LaScAg2Cd2P4 in No. 156, superlattice with 1/1 periodicity / BEEF-vdW / cell volume per atom 21 Å³/atom
TaP in No. 109 / r²SCAN / cell volume per atom 16 Å³/atom